DFT results

crystal	symmetry	theory	convex hull distance ΔE_hull [meV/atom]	ρ_calc [g/cm^3]
MgV4O8F4	No. 1	r2SCAN+U	94	3.40
Co2InBr8	No. 12	r2SCAN+U+rVV10	117	4.46